First-principles data

Q: What does r²SCAN give for P on As's site at the Ga core of the Lomer edge dislocation in GaAs (F-43m) (Burgers vector 1/2⟨110⟩, line along ⟨110⟩, glide plane (001), core structure: 5/7 ring, one defect per 16.0 Å of line) (remark: this method missed its lab check in Si; the clean dislocation would itself be charged; the crystal between the cell's cores is strongly sheared)?
A: The defect–dislocation binding energy for q = 0, positive for attraction is 0.20 eV.

Task: estimate the dielectric-dependent r2SCAN hybrid on r2SCAN geometries result for Cu_In at the P core of the 90° Shockley partial dislocation in cubic indium phosphide (F-43m, cubic) (Burgers vector 1/6⟨112⟩, line along ⟨110⟩, glide plane (111), core structure: glide set, with the double-period reconstruction, one defect per 16.7 Å of line) (remark: the same calculation in r2SCAN missed its lab check in Si; includes the potential of a charged line, which depends on the cell).
Answer: defect–dislocation binding energy for q = -2, positive for attraction 0.94 eV